Simulation summary

Task: estimate the r2SCAN+rVV10 result for a Fm3̄m strontium fluoride (111)/I4/mmm Th₂N₂Te(101) stack.
Answer: work of separation 0.49 J/m2, shortest nearest-neighbour distance across the interface 2.68 Å and interface dipole Δ -0.13 eV

Task: estimate the r2SCAN+rVV10 result for a P2₁3 PdGa(100)/P6/mmm YGa₂(0001) stack.
Answer: work of separation 2.81 J/m2, shortest nearest-neighbour distance across the interface 2.69 Å and work function of PdGa minus that of YGa₂ 0.90 eV

Q: What does r2SCAN+rVV10 give for Sb(0001) on MgO(110) (rock salt structure) (remark: this method failed a lab check: a work of adhesion's change between two substrates)?
A: The work of separation is 0.56 J/m2, the work of adhesion Wad (at most 2γ_metal) is 0.56 J/m2 and the contact angle is 31 degrees.

Q: What does r2SCAN with HSE06 band edges give for VPd3 on H-terminated diamond(110) (remark: this method failed its lab check)?
A: The φBn is 4.84 eV and the φBp is 0.45 eV.

Q: What does r2SCAN meta-GGA give for a film of zirconia on gallium arsenide (remark: a learned potential made the glass; this method failed its lab check)?
A: The density of the dielectric is 5.262 g/cc and the ε∞ of the gate dielectric is 4.525.

Q: What does r2SCAN meta-GGA give for PbRh on amorphous Al2O3 (remark: a learned potential made the glass)?
A: The Φm of the separated electrode is 3.969 eV and the ideal work of separation with unrelaxed surfaces is 0.221 J/m2.

Task: estimate the r2SCAN meta-GGA result for AlGaSb₂(110) contacted by calcium.
Answer: interface energy per unit area -2.54 J/m2

Task: estimate the HSE06 with spin–orbit coupling result for In₀.₄₃₇₅Ga₀.₅₆₂₅As₀.₉₃₇₅Sb₀.₀₆₂₅/GaAs₁₋ₓSbₓ (x = 0.5) on a (001) InP substrate.
Answer: conduction band offset ΔEc (positive if lower in In₀.₄₃₇₅Ga₀.₅₆₂₅As₀.₉₃₇₅Sb₀.₀₆₂₅) 0.470 eV, valence band offset ΔEv (positive if lower in GaAs₀.₅Sb₀.₅) -0.268 eV, calculated Eg(In₀.₄₃₇₅Ga₀.₅₆₂₅As₀.₉₃₇₅Sb₀.₀₆₂₅) 0.539 eV and calculated Eg(GaAs₀.₅Sb₀.₅) 0.741 eV

Q: What does r2SCAN+rVV10 with HSE06 band edges give for C2/m gallium telluride (201̄)/R3̄m RbLuS₂(101̄4)?
A: The valence band offset ΔEv (positive if lower in RbLuS₂) is 0.18 eV and the conduction band offset ΔEc (positive if lower in RbLuS₂) is -1.40 eV.

Q: What does r2SCAN meta-GGA give for zinc oxide (0001̄) contacted by VPt₂?
A: The interface energy per unit area is 0.65 J/m2.

Task: estimate the r2SCAN+rVV10 result for a P6₃/mcm Y₅Ge₃(0001)/R3̄c titanium(III) oxide (0001) stack.
Answer: work of separation 2.77 J/m2, shortest nearest-neighbour distance across the interface 2.31 Å and work function of Y₅Ge₃ minus that of Ti₂O₃ -1.15 eV

Q: What does r2SCAN+rVV10 with HSE06 band edges give for a P2₁3 PdGa(100) contact to Fd3̄m lutetium titanate (100) (remark: this method failed a lab check: a barrier's change between two metals on one substrate)?
A: The φBn is 1.40 eV and the φBp is 2.87 eV.

Task: estimate the r2SCAN+rVV10 result for a P3̄m1 silicon ditelluride (0001)/P3̄m1 platinum disulfide (0001) stack (remark: this method failed a lab check: work of separation).
Answer: work of separation 0.29 J/m2

Task: estimate the r2SCAN with HSE06 band edges result for gallium nitride (0001) contacted by IrSn (remark: this method failed its lab check).
Answer: φBn 0.97 eV and φBp 2.18 eV

Q: What does r2SCAN+rVV10 with HSE06 band edges give for an I4/mmm tungsten disilicide (101) contact to F4̄3m ZrCoBi(110) (remark: this method failed a lab check: a barrier's change between two metals on one substrate)?
A: The φBn is 0.69 eV and the φBp is 0.60 eV.

Q: What does r2SCAN+rVV10 give for Pm-3m CuAu3(110) on R-3c AlF3(10-14)?
A: The shortest nearest-neighbour distance across the interface is 1.95 Å and the interface dipole Δ is -1.55 eV.